Simulation summary

compound	space group	functional	result
Ba5Au2Ga	I4/mcm	r2SCAN	net moment 0.05 μB/atom
CrNiSi	Pnma	r2SCAN	mean Bader basin volume (Cr) 10.8 Å³; mean Bader basin volume (Ni) 12.8 Å³; mean Bader basin volume (Si) 13.3 Å³
Zr2RhIr3Si4	P-4m2	r2SCAN	volume 15.7 Å³/atom
CaRhAl	Pnma	r2SCAN	bulk modulus 83 GPa
Sr12Pd6Bi	Im-3	r2SCAN	net moment 0.08 μB/atom
C8H16MnN6O8	P2_1/c	r2SCAN+rVV10	energy above hull 167 meV/atom; cohesive energy 4.54 eV/atom; density 1.66 g/cm³
Pd6AuIn2	C2/m	r2SCAN	reflectance (450 nm) 51 %; reflectance (550 nm) 59 %; reflectance (633 nm) 63 %; reflectance (650 nm) 64 %
C13H24OS2	P2_1	r2SCAN+rVV10 shifted to the HSE06 gap	refractive index at 589 nm (nearly perpendicular to the bc plane) 1.68; refractive index at 589 nm (at 4° from c) 1.71; refractive index at 589 nm (along b) 1.71
WPd12In3	P4/mmm	r2SCAN	elastic constant (C11) 240 GPa; elastic constant (C12) 142 GPa; elastic constant (C13) 144 GPa; elastic constant (C33) 224 GPa; elastic constant (C44) 81.7 GPa; elastic constant (C66) 92.3 GPa
Ca2SiTe4	Pnma	HSE06	calculated band gap 2.16 eV
Au2Zn2Ga	Pmmn	r2SCAN	interband ε2 (3 eV) 11; interband ε2 (5 eV) 3.9
CaCuSn	Imm2	r2SCAN	energy of formation -0.50 eV/atom